Computed values

Compound & Space group & Method & Valence band edge splitting ΔE$_v$ between spin channels [eV] & Energy of the other spin channel's band edge above the conduction band minimum [eV] \\
\hline
CdRhF6 & R-3 & r2SCAN & 0.33 & 2.00 \\
Cs3La2PuSe6 & C2/m & r2SCAN+rVV10 & 1.07 & 0.50 \\